{"compound": "cubic MgCeF6", "space_group": "Fm-3m", "system": "ion: Mg, by: vacancy, directions: 1", "method": "r²SCAN (on a learned potential's structures, which DFT didn't relax again where its forces were small, with any size correction from that potential's own relaxations)", "Mg vacancy migration barrier along the lowest-energy path [eV]": 2.10}